compound  case  theory  remark  result
dissociation of adsorbed H$_2$O$_2$ into 2 adsorbed OH on Ir(111)  -  r2SCAN+rVV10//rev-vdW-DF2  not checked against measurements  Δ$_r$E for separately adsorbed species -2.59 eV
1,3-CHD* → cyclo[CH$_2$CHCHCHCHCH]* + H* on the Rh(111) surface  chd: 1,3-cyclohexadiene  optB88-vdW//rev-vdW-DF2  not checked against measurements  Δ$_r$E for separately adsorbed species -0.52 eV
HCHO* dissociation to CH$_2$* + O* at the (111) surface of molybdenum  -  RPBE//rev-vdW-DF2  not checked against measurements  Δ$_r$E for separately adsorbed species -0.79 eV
the reaction AlFI2* → AlFI* + I* on Al/Ir-terminated IrAl(110)  -  rev-vdW-DF2  this method puts whole depositions too far uphill  Δ$_r$E for separately adsorbed species -0.02 eV
clean Si(001)-2×1, strained by −3.0% in its plane, with its top layer of P  reaction 2 P (top layer) → P2(g) + a dimer vacancy (desorption of a group V dimer) at the two atoms of one dimer (bare P and bare P), 2.22 nm² cell  RPBE//r2SCAN+rVV10  not checked against measurements; for the first to leave a perfect terrace  reaction energy to the separated products 5.34 eV
reaction Ti(N(CH3)2)Cp(NH)* → TiCp(NH)* + N(CH3)2* on N/Ti-terminated TiN(100)  -  r2SCAN+rVV10//rev-vdW-DF2  this method puts whole depositions too far uphill  Δ$_r$E for separately adsorbed species 1.20 eV
reaction Co(CH$_3$N(CH$_2$)CH$_2$CH$_2$N(CH$_3$)CH$_3$)* → Co* + CH$_3$N(CH$_2$)CH$_2$CH$_2$N(CH$_3$)CH$_3$* on Al/Co-terminated CoAl(110)  -  RPBE//rev-vdW-DF2  this method puts whole depositions too far uphill; may include the slab's own magnetism; the program warned about an electronic state  Δ$_r$E for separately adsorbed species 0.57 eV
hydroxylated m-HfO$_2$(001) with 7.6 bridging OH groups per nm²  reaction O-H* + (O)2Hf(NEtMe)2* → (O)3Hf(NEtMe)* + HNEtMe (later ligand exchange; following O-H* + Hf(NEtMe)4 → O-Hf(NEtMe)3* + HNEtMe and then O-H* + O-Hf(NEtMe)3* → (O)2Hf(NEtMe)2* + HNEtMe; the grafted Hf is bonded to three O of the surface), in-plane supercell area 1.06 nm²  ωB97M-V//r2SCAN+rVV10  not checked against measurements  reaction energy to the separated products at the best site found 0.87 eV
the reaction CHCHCCHO* → CHCHCCH* + O* on Cu(111)  -  r2SCAN+rVV10//rev-vdW-DF2  not checked against measurements  Δ$_r$E for separately adsorbed species 0.67 eV
bare Ru(0001)  reaction MoO2Cl2 → MoOCl2* + O* at a full inhibitor layer of ethanol (bound by EtOH → C2H5O* + ½ H2; 5.7 per nm²), less one molecule per cell,, 1.57 nm² cell  rev-vdW-DF2//r2SCAN+rVV10  not checked against measurements; its electronic state is in doubt; the inhibitors move aside, over an unknown barrier  final-state energy with products adsorbed, relative to reactants at infinite separation -2.35 eV
dissociation of Ru(CH$_3$NC(CH$_3$)NCH$_2$)* into Ru* and CH$_3$NC(CH$_3$)NCH$_2$* on Al-terminated RuAl(100)  -  r2SCAN+rVV10//rev-vdW-DF2  this method puts whole depositions too far uphill  Δ$_r$E for separately adsorbed species 0.30 eV
the reaction SiH4* → SiH3* + H* on Si-terminated CoSi2(111) precovered with 3.6 CO per nm²  1.12 nm² cell  optB88-vdW//rev-vdW-DF2  not checked against measurements  Δ$_r$E for separately adsorbed species -0.35 eV
surface reaction CH$_3$CH(CH$_2$)NC(CH$_3$)NCH(CH$_3$)CH$_3$* + O* ⟶ CH$_3$CH(CH)NC(CH$_3$)NCH(CH$_3$)CH$_3$* + OH* on the Co(0001) slab  -  r2SCAN+rVV10//rev-vdW-DF2  not checked against measurements  Δ$_r$E for separately adsorbed species 0.19 eV
a-Al$_2$O$_3$ (7.2 OH/nm²)  reaction O-H* + MoO2Cl2 → O-MoO2Cl* + HCl at a full inhibitor layer of CF3C2H4SH (bound by CF3C2H4SH + OH* → C3H4SF3* + H2O; 2.7 per nm²), less one molecule per cell,, in-plane cell area 1.11 nm²  optB88-vdW//r2SCAN+rVV10  not checked against measurements; one patch of a glass that a learned potential made; the slab has a lower form  final-state energy with products adsorbed, relative to reactants at infinite separation -0.80 eV; reaction energy to the fully separated products, referenced to the separated reactants -0.47 eV
elementary step Ta(HN(CH$_3$)$_2$)(NH$_2$)* → Ta(NH$_2$)* + HN(CH$_3$)$_2$* over ε-TaN(10$\bar{1}$1) with N termination  -  optB88-vdW//rev-vdW-DF2  this method puts whole depositions too far uphill  Δ$_r$E for separately adsorbed species -0.26 eV
reaction Ti(C6H6)2* → Ti(cyclo[CCHCHCHCHCH])(C6H6)* + H* on Al-terminated Al3Ti(110)  -  RPBE//rev-vdW-DF2  this method puts whole depositions too far uphill  Δ$_r$E for separately adsorbed species 0.02 eV
reaction RuO(OH)* + H* → RuO* + H$_2$O* on Ru/Si-terminated CsCl-type RuSi(110)  -  optB88-vdW//rev-vdW-DF2  this method puts whole depositions too far uphill  Δ$_r$E for separately adsorbed species 0.51 eV
reaction WCp2* + O* → W(Cp)* + cyclo[CH(O)CHCHCHCH]* on W(110)  -  optB88-vdW//rev-vdW-DF2  this method puts whole depositions too far uphill  Δ$_r$E for separately adsorbed species 1.50 eV
the reaction NO* → N* + O* on Si-terminated TaSi2(10-12)  -  optB88-vdW//rev-vdW-DF2  not checked against measurements; the surface itself rearranges  Δ$_r$E for separately adsorbed species -3.43 eV
reaction TiCpCl2* → TiCpCl* + Cl* on Al-terminated γ-TiAl(110)  -  r2SCAN+rVV10//rev-vdW-DF2  this method puts whole depositions too far uphill; the energy of spin polarization is rev-vdW-DF2's; the slab's lower magnetic state isn't used  Δ$_r$E for separately adsorbed species 0.21 eV
a-SiO$_2$ (4.1 OH/nm²)  reaction [C2H3O2]* + Ru(acac)2(CO)2 → [C2H3O2]Ru(acac)2(CO)* + CO (Ru(acac)2(CO)2 = bis(acetylacetonato)dicarbonylruthenium) at a full inhibitor layer of acetic acid (bound by AcOH + OH* → C2H3O2* + H2O; 3.4 per nm²), less one molecule per cell,, in-plane cell area 1.45 nm²  optB88-vdW//r2SCAN+rVV10  not checked against measurements; one patch of a glass that a learned potential made; the slab has a lower form  final-state energy with products adsorbed, relative to reactants at infinite separation 0.08 eV
CH$_2$C* dissociation to CHC* + H* at the (111) surface of nickel  -  rev-vdW-DF2  not checked against measurements  Δ$_r$E for separately adsorbed species -0.03 eV
Mo(NH$_3$)F$_3$* → Mo(NH$_3$)F$_2$* + F* on the Mo/N-terminated β-Mo$_2$N(001) surface  -  r2SCAN+rVV10//rev-vdW-DF2  this method puts whole depositions too far uphill  Δ$_r$E for separately adsorbed species -0.04 eV
reaction C2H6* → 2 CH3* on Si-terminated C49-TiSi2(021) (axes a < c < b)  -  r2SCAN+rVV10//rev-vdW-DF2  not checked against measurements  Δ$_r$E for separately adsorbed species -1.27 eV
*SiHN(CH$_3$)$_2$ → *SiN(CH$_3$)$_2$ + *H on Mo$_3$Si(110) (Si-terminated)  -  r2SCAN+rVV10//rev-vdW-DF2  not checked against measurements  Δ$_r$E for separately adsorbed species 0.28 eV